Calculated properties

When Si at the Hf position complexed with Ta at the Hf position in ferroelectric orthorhombic HfO2 (spin-1/2 center with charge -2 and roughly C1 symmetry) is calculated with hybrid DFT (HSE06) (remark: the electron may be partly the host's own), the total hafnium spin population is 0.06 electrons, the total oxygen spin population is 0.22 electrons, the total silicon spin population is 0.00 electrons and the total tantalum spin population is 0.72 electrons.